Calculated properties

With ωB97X-D3(BJ), we obtain for the gas-phase protonolysis RuOF4 + HN(CH3)2 → RuO(N(CH3)2)F3 + HF a Ru-F distance (reacting bond in the first reactant) of 1.83 Å, a Ru-F Mayer bond order (reacting bond in the first reactant) of 0.83, a Hirshfeld charge on the Ru in the first reactant of 1.00 e, a H-N distance (reacting bond in the second reactant) of 1.01 Å and a H-N Mayer bond order (reacting bond in the second reactant) of 0.98.